DFT results

1. Au$_{13}$In$_2$ (P$\bar{1}$, No. 2): r2SCAN meta-GGA electrons per atom (filled shells, Au 5d) 9.7, band centre from the Fermi level (filled shells, Au 5d) -4.34 eV, electrons per atom (filled shells, In 5s) 1.4, band centre from the Fermi level (filled shells, In 5s) -6.05 eV, electrons per atom (filled shells, In 5p) 2.4, band centre from the Fermi level (filled shells, In 5p) -4.08 eV
2. Ag$_2$InZn (P4mm, No. 99): r2SCAN meta-GGA electrons per atom (filled shells, Ag 4d) 9.8, band centre from the Fermi level (filled shells, Ag 4d) -5.19 eV, electrons per atom (filled shells, Zn 3d) 10, band centre from the Fermi level (filled shells, Zn 3d) -7.68 eV, electrons per atom (filled shells, In 5s) 1.4, band centre from the Fermi level (filled shells, In 5s) -5.51 eV
3. Br$_6$CaTh (Pmma, No. 51): r²SCAN+rVV10 electrons per atom (filled shells, Th 6d) 2.1, electrons per atom (filled shells, Th 5f) 0.6, band centre from the valence band top (filled shells, Th 5f) -2.04 eV, electrons per atom (filled shells, Br 4p) 5.4, band centre from the valence band top (filled shells, Br 4p) -2.02 eV
4. C11H12OS2 (P-1): r²SCAN+rVV10 electrons per atom (filled shells, S 3p) 4.1, band centre from the valence band top (filled shells, S 3p) -2.19 eV